Simulation summary

Ca3SnN [Pm-3m] was studied in r2SCAN+rVV10, where its formation energy equals -0.99 eV/atom.